Relaxed structures from a DFT study of the gas-phase abstraction Ru(CH3)Cp(CO)2 + Cl → Ru(CH2)Cp(CO)2 + HCl

They can include metastable forms and fragments. Learned potentials proposed many of the starting structures.

The reactants' complex (8 C, 1 Cl, 8 H, 2 O and 1 Ru atoms, doublet), relaxed in ωB97X-D3(BJ):
20
pbc="F F F"
Ru 0.305 -0.159 -0.333
C -1.312 -0.42 -1.708
H -1.005 -1.01 -2.581
H -2.061 -0.991 -1.147
H -1.743 0.536 -2.043
C -0.489 -0.45 1.888
H -0.939 -1.379 2.226
C -1.165 0.624 1.245
H -2.236 0.681 1.053
C -0.206 1.629 0.931
H -0.42 2.598 0.478
C 1.086 1.152 1.335
H 2.028 1.692 1.247
C 0.906 -0.147 1.889
H 1.691 -0.792 2.284
C 1.6 -1.398 -1.015
O 2.454 -2.028 -1.425
C 0.777 0.976 -1.716
O 1.052 1.691 -2.563
Cl -0.323 -2.807 -0.043
